Computed values

Q: What does PW91 give for ordered Sn0.5Si0.5O2 (F-43m)?
A: The volume is 22.8 Å³ per atom.

Q: What does HSEsol give for a sheet of ordered W0.5Mo0.5Se2 (+1.5% in-plane uniaxial strain perpendicular to the shortest lattice vector)?
A: The electron affinity is 3.81 eV.

Task: estimate the DFT-PBEsol result for TaTeF2 (P4/mmm).
Answer: lattice constant a 4.049 Å, lattice constant c 5.340 Å, density 6.574 g/cm³ and mean distance to the nearest neighbour 2.186 Å

Q: What does hybrid DFT (HSE06) give for Li4RuIrO6 (C2) (biaxial ε_∥ = +2.4%, (010) plane)?
A: The net moment is 0.25 μB per atom.

Task: estimate the SevenNet-0 (machine-learned potential) result for Na2IrO3 (C2/m) (-4.5% biaxial strain in the (001) plane, other dimensions held).
Answer: energy relative to the unstrained cell 35.20 meV/atom and mean in-plane stress, positive in tension -11.51 GPa

Q: What does DFT-PBE give for Sr2RuNbO6 (P4/mmm)?
A: The energy of formation is -2.39 eV per atom.

Q: What does SevenNet-0 (machine-learned potential) give for SnGe6Pb (P3m1)?
A: The volume is 27.9 Å³ per atom.

Task: estimate the DFT (LDA) result for Ba2ZrTiO6 (Fm-3m) (at 15 gigapascals).
Answer: calculated smallest direct gap 2.426 eV

Task: estimate the DFT-PBE result for ordered Sn0.375Ge0.375Si0.25 (P3m1).
Answer: energy of formation 0.14 eV per atom

Q: What does PBE+D3(BJ) give for rock-salt NaCl (Fm-3m)?
A: The mean electronic relative permittivity is 2.531, the long-wavelength refractive index (mean over directions) is 1.591 and the birefringence (extraordinary less ordinary index) is 0.000.
In the lab, it shows an electronic permittivity of 2.3 (NaCl type) and a refractive index of 1.544 (rocksalt, white light).

Task: estimate the SevenNet-l3i5+D3(BJ) (machine-learned potential) result for 2H-SnS2 (P-3m1) (-1% uniaxial strain along [11-20]).
Answer: volume 22.5 Å³ per atom

Task: estimate the DFT (r2SCAN) result for gamma-HMnO2 (P21/c) (at 4 gigapascals).
Answer: mean electron mass 1.52 electron masses

Task: estimate the DFT-PBEsol result for Ti12In2TlSn (P-6m2).
Answer: density of states within about 0.4 eV of the Fermi level 1.201 states/eV per atom

Task: estimate the PW91 result for Sc2Al (P63/mmc) (remark: doubtful: it includes the strain energy of another functional's geometry).
Answer: energy of formation -0.36 eV per atom

Q: What does PBE+D3(BJ) give for W2Nb2Se7Te (Pm) (biaxial ε_∥ = +3%, (001) plane)?
A: The density of states within about 0.4 eV of the Fermi level is 0.460 states/eV per atom, the energy relative to the unstrained cell is 21.33 meV/atom and the mean in-plane stress, positive in tension is 5.212 GPa.

Task: estimate the WC result for SnC (P63mc) (-1.5% axial strain in the [1-100] direction).
Answer: volume 16.2 Å³ per atom